DFT results

Crystal; Symmetry; System; Functional; Mean transverse strain [%]
PdCr2Te6; P-31m, trigonal; -0.5% axial strain in the [11-20] direction; rev-vdW-DF2; 0.191
Ge4Sb2S7; R-3m, rhombohedral; -2% axial strain in the [1-100] direction; r²SCAN+rVV10; 0.555
WGaInO6; P-31c, trigonal; -0.5% axial strain in the [0001] direction; HSE; 0.115
MnK2Cl4Br2; I4/mmm, tetragonal; -1.2% axial strain in the [001] direction; GGA-PBEsol; 0.452